According to DFT-PBEsol, filled skutterudite CeRu₄Sb₁₂ has a crystal density of 8.42 g/cc.